DFT results

According to LAK on r²SCAN geometries, an O atom (bonded to 1 Ga and 2 Zn; 3.34 Å from the defect) at interstitial H (charge +1; as a hydroxyl; nearest metals Zn at 2.4 Å, Zn at 2.4 Å, In at 2.6 Å, Zn at 2.7 Å and In at 2.9 Å) in amorphous InGaZnO4 cooled from the melt at 3 K/ps (remark: such values missed their lab check; a learned potential made the glass) has a ¹⁷O QCC (C_Q) of 4.68 MHz.
According to DFT (r2SCAN), an O atom (bonded to 2 In and 2 Zn; 3.95 Å from the defect) at interstitial H (charge -1; as a hydroxyl; nearest metals In at 2.3 Å, Zn at 2.5 Å, In at 2.6 Å, Zn at 2.8 Å and In at 2.9 Å) in amorphous 4:2:3 indium-gallium-zinc oxide (remark: such values missed their lab check; a learned potential made the glass; metals trap two of the electrons, and in HSE06 such forms are almost never as stable as charge +1; includes a lasting rearrangement of the glass; the sign means little, as η is near 1) has a ¹⁷O QCC (C_Q) of 1.77 MHz and an asymmetry parameter of the nuclear quadrupole interaction of 0.93.
At the HSE06 on r²SCAN geometries level, an O atom (bonded to 3 In at 2.11 to 2.19 Å) in amorphous 5:1:3 indium-gallium-zinc oxide (melt-quench model no. 3, without defects) (remark: such values missed their lab check; a learned potential made the glass; the sign means little, as η is near 1) shows a ¹⁷O QCC (C_Q) of -3.38 MHz.
According to HSE06 on r²SCAN geometries, an O atom (of a hydroxyl; neighbours Zn at 1.98 Å (which has 4 O), Ga at 2.08 Å (5 O), In at 2.21 Å (5 O); H at 1.016 Å; 1.02 Å from the defect) at interstitial H (charge -1; as a hydroxyl; nearest metals Zn at 2.2 Å, Ga at 2.5 Å, Ga at 2.7 Å, In at 2.8 Å and Ga at 3.0 Å) in amorphous 1:3:2 indium-gallium-zinc oxide (remark: such values missed their lab check; a learned potential made the glass; it may ionize in a larger cell; metals trap two of the electrons, and in HSE06 such forms are almost never as stable as charge +1; includes a lasting rearrangement of the glass) has a ¹⁷O QCC (C_Q) of -2.19 MHz and an asymmetry parameter of the nuclear quadrupole interaction of 0.82.
At the HSE06 on r²SCAN geometries level, an O atom (bonded to 1 In, 1 Ga and 1 Zn; 3.25 Å from the defect) at interstitial H (charge +1; as a hydroxyl; nearest metals Zn at 2.4 Å, Zn at 2.4 Å, In at 2.6 Å, Zn at 2.8 Å and Zn at 2.9 Å) in amorphous 3:1:1 indium-gallium-zinc oxide (remark: such values missed their lab check; a learned potential made the glass) shows a ¹⁷O QCC (C_Q) of 4.47 MHz.
According to DFT (r2SCAN), an O atom (bonded to 4 In; 2.88 Å from the defect) at an O vacancy holding one H (charge +1; as H on metal; the missing O was bonded to 2 In, 1 Ga and 1 Zn; nearest metals Ga at 1.8 Å, In at 2.1 Å, Zn at 2.5 Å, In at 2.5 Å and In at 3.6 Å) in amorphous 2:3:1 indium-gallium-zinc oxide (remark: such values missed their lab check; a learned potential made the glass) has a ¹⁷O QCC (C_Q) of -2.32 MHz and an asymmetry parameter of the nuclear quadrupole interaction of 0.73.
At the LAK on r²SCAN geometries level, an O atom (bonded to 3 In and 1 Zn; 3.45 Å from the defect) at an O vacancy (charge +2; the missing O was bonded to 1 In and 3 Zn; nearest metals Zn at 2.0 Å, Zn at 2.2 Å, Zn at 2.5 Å, In at 2.6 Å and Zn at 3.4 Å) in amorphous indium zinc oxide with an atomic In:Zn ratio of 1:1 (remark: such values missed their lab check; a learned potential made the glass) shows a ¹⁷O QCC (C_Q) of -1.71 MHz.
According to LAK on r²SCAN geometries, an O atom (bonded to 2 In and 2 Zn; 3.82 Å from the defect) at interstitial H (charge +1; as a hydroxyl; nearest metals Zn at 2.2 Å, Ga at 2.4 Å, Zn at 2.4 Å, In at 2.6 Å and In at 2.8 Å) in amorphous 2:1:1 indium-gallium-zinc oxide (remark: such values missed their lab check; a learned potential made the glass) has a ¹⁷O QCC (C_Q) of 0.88 MHz.
According to DFT (r2SCAN), an O atom (bonded to 4 In at 2.15 to 2.32 Å) in amorphous In-Ga-Zn oxide (In:Ga:Zn = 10:1:1) (defect-free, quenched sample 3) (remark: such values missed their lab check; a learned potential made the glass) has a ¹⁷O QCC (C_Q) of -2.77 MHz and an asymmetry parameter of the nuclear quadrupole interaction of 0.27.
According to HSE06 on r²SCAN geometries, an O atom (bonded to 1 In and 2 Ga; 3.24 Å from the defect) at interstitial H (charge -1; as a hydroxyl; nearest metals Ga at 2.6 Å, In at 2.6 Å, Ga at 2.6 Å, In at 2.7 Å and Ga at 3.1 Å) in amorphous 2:2:1 indium-gallium-zinc oxide (remark: such values missed their lab check; a learned potential made the glass; it may ionize in a larger cell; metals trap two of the electrons, and in HSE06 such forms are almost never as stable as charge +1) has a ¹⁷O QCC (C_Q) of 5.80 MHz.
At the LAK on r²SCAN geometries level, an O atom (bonded to 3 Ga; 3.86 Å from the defect) at an O vacancy holding one H (charge +1; as H on metal; the missing O was bonded to 3 Ga; nearest metals Ga at 1.8 Å, Ga at 2.0 Å, Ga at 2.3 Å, Ga at 3.1 Å and Ga at 3.2 Å) in Ga2O3 with an amorphous structure (remark: such values missed their lab check; a learned potential made the glass) shows a ¹⁷O QCC (C_Q) of 4.80 MHz.
At the HSE06 on r²SCAN geometries level, an O atom (bonded to 1 In and 2 Ga; to 1 In and 3 Ga without the defect; 2.02 Å from the defect) at an O vacancy (charge +2; the missing O was bonded to 1 In and 2 Ga; nearest metals Ga at 1.9 Å, In at 2.5 Å, Ga at 2.7 Å, In at 3.4 Å and Ga at 3.5 Å) in amorphous indium gallium oxide with an atomic In:Ga ratio of 1:1 (remark: such values missed their lab check; a learned potential made the glass; includes a lasting rearrangement of the glass) shows a ¹⁷O QCC (C_Q) of 4.28 MHz.